Simulation summary

formula & symmetry & case & method & vacuum work function [eV] & expt. \\
\hline
V₄MoFe (001) & P4/mmm, tetragonal & terminated by Mo over V & r2SCAN meta-GGA & 3.93 & - \\
B2 ScAl & Pm-3m & (111) surface, ending in half a plane of Al over Sc & r2SCAN meta-GGA & 3.93 & - \\
Y₃ScAg₄ (001) & P4/mmm, tetragonal & terminated by Y over Ag, Y and Ag & r2SCAN meta-GGA & 3.25 & - \\
Pr₂Pd₂In (110) & P4/mbm, tetragonal & terminated by a half-occupied layer of Pr over Pd & r2SCAN meta-GGA & 3.37 & - \\
NdIrSi (111) & P2₁3, cubic & terminated by Nd over Si & r2SCAN meta-GGA & 4.01 & - \\
CoNb₄S₈ (101̄1) & P6₃/mmc, hexagonal & terminated by a half-occupied layer of S over Co, 2 S, 2 S and 4 Nb & r2SCAN meta-GGA & 5.51 & - \\
Ti₅Si₃C (101̄0) & P6₃/mcm, hexagonal & terminated by Si over Ti & r2SCAN meta-GGA & 4.57 & - \\
LaY2Ni9 & R-3m & (01-12) surface, ending in 3 Ni over Y & r2SCAN meta-GGA & 3.70 & - \\
Pt₄Si (001) & P4/nmm, tetragonal & terminated by 2 Pt over Si & r2SCAN meta-GGA & 5.50 & - \\
Zr3NiPt2ZnAl2 & Amm2 & (011) surface, ending in half a plane of Zn over ZrNiAl & r2SCAN meta-GGA & 4.23 & - \\
Fe₂AlB₂ (010) & Cmmm, orthorhombic & terminated by Fe over B & r2SCAN meta-GGA & 4.27 & - \\
Ba₂Ag₄In₃Sn (112) & P4̄m2, tetragonal & terminated by In over Ag & r2SCAN meta-GGA & 3.33 & - \\
PdCrO2 & R-3m & (10-11) surface, ending in half a plane of Pd over O & r2SCAN meta-GGA & 5.39 & - \\
CrB-type YCo (010) & - & terminated by Y over Co & r2SCAN meta-GGA & 3.08 & - \\
Ba₂Bi (101) & I4/mmm, tetragonal & terminated by Ba over Ba and Bi & r2SCAN+rVV10 & 2.20 & - \\
HgCd5O6 & C2/m & (10-1) surface, ending in HgCd5O6 over HgCd5O6 & r2SCAN meta-GGA & 4.80 & - \\
SrCu₂Ga₅ (103) & Immm, orthorhombic & terminated by Cu over 2 Ga & r2SCAN meta-GGA & 3.92 & - \\
VWMo₂ (100) & Fm3̄m, cubic & terminated by VW over 2 Mo & r2SCAN meta-GGA & 3.90 & - \\
MgPd₂Cu (111) & Fm3̄m, cubic & terminated by Pd over Cu & r2SCAN meta-GGA & 4.70 & - \\
Zr₃Au₂Al (100) & Fd3̄m, cubic & terminated by Zr over 2 Au & r2SCAN meta-GGA & 4.05 & - \\
ordered NiGe₀.₅Si₀.₅ (100) & P2₁/m, monoclinic & terminated by a half-occupied layer of Ge over Si & r2SCAN meta-GGA & 4.85 & - \\
Cr3Si-type trimolybdenum silicide (211) & - & terminated by Mo over MoSi & r2SCAN meta-GGA & 4.24 & - \\
Cr₃PtN (100) & P4̄m2, tetragonal & terminated by CrPt over Cr₂N & r2SCAN meta-GGA & 3.92 & - \\
ZrAuZnSn (001) & Pmmm, orthorhombic & terminated by AuZn over ZrSn & r2SCAN meta-GGA & 4.21 & - \\
caesium-I (211) & - & terminated by Cs over Cs & r2SCAN meta-GGA & 1.92 & Cs (Im-3m): work function = 1.89 eV (mean of literature values) \\
FeTi₄S₈ (201̄) & C2/m, monoclinic & terminated by Fe over 4 S & r2SCAN meta-GGA & 3.80 & - \\
TaRu₃ (101̄1) & R3̄m, rhombohedral & terminated by a half-occupied layer of Ru over 2 Ru and TaRu & r2SCAN meta-GGA & 4.56 & - \\
PdAuIn2 & P-3m1 & (0001) surface, ending in half a plane of Au over In & r2SCAN meta-GGA & 4.09 & - \\
Sr₃Ag₂ (0001) & R3̄, rhombohedral & terminated by a half-occupied layer of Sr over 3 Sr & r2SCAN meta-GGA & 2.62 & - \\
HfTi₂Pd₄Sb₄ (101) & I4̄2m, tetragonal & terminated by Sb over Pd & r2SCAN meta-GGA & 4.64 & - \\
Sc₃MgIn₂ (010) & C2/m, monoclinic & terminated by Sc₃MgIn₂ over Sc₃MgIn₂ & r2SCAN meta-GGA & 3.94 & - \\
MnRh₅Al₄ (100) & P4/mmm, tetragonal & terminated by 5 Rh over MnAl₄ & r2SCAN meta-GGA & 4.21 & - \\